DFT results

crystal, symmetry, functional, result
lithium cobalt fluoride Li4CoF6, Cmcm, r2SCAN+U, volume magnetization μ0M 0.36 T
Fe6AlGe, P-6m2, r2SCAN, volume magnetization μ0M 1.80 T; spin polarisation P(EF) -25 %
FePt2Cu, P4/mmm, r2SCAN, volume magnetization μ0M 0.81 T; spin polarisation P(EF) -41 %
Co-Pd-Pt compound CoPdPt2, R-3m, r2SCAN, volume magnetization μ0M 0.62 T; spin polarisation P(EF) -52 %
radium uranium bromide RaUBr6, Cc, r2SCAN+rVV10, volume magnetization μ0M 0.075 T
TaRuP, P-62m, r2SCAN, volume magnetization μ0M 0.077 T; spin polarisation P(EF) 3 %
Ti7Br16, P21/c, r2SCAN+U+rVV10, volume magnetization μ0M 0.074 T
AgAu2O4, I41/a, r2SCAN, volume magnetization μ0M 0.13 T
thallium neptunium bromide TlNp2Br8, P-1, r2SCAN+rVV10, volume magnetization μ0M 0.25 T; spin polarisation P(EF) 100 %
BaPuO2(TeO3)2, C2/m, r2SCAN+rVV10, volume magnetization μ0M 0.12 T
Y-Fe-Al compound YFe8Al4, I4/mmm, r2SCAN, volume magnetization μ0M 1.21 T; spin polarisation P(EF) -27 %
Hf-Rh-Al compound Hf2RhAl3, P63/mmc, r2SCAN, volume magnetization μ0M 0.17 T; spin polarisation P(EF) 4 %
Na2CeCuF8, P-1, r2SCAN, volume magnetization μ0M 0.073 T
CuC6O6S2F4·6H2O, P-1, r2SCAN+rVV10, volume magnetization μ0M 0.032 T
UOAt, P4/nmm, r2SCAN+rVV10, volume magnetization μ0M 0.44 T
Ti-Ag-Al compound Ti2AgAl, P4/mmm, r2SCAN, volume magnetization μ0M 0.37 T; spin polarisation P(EF) 28 %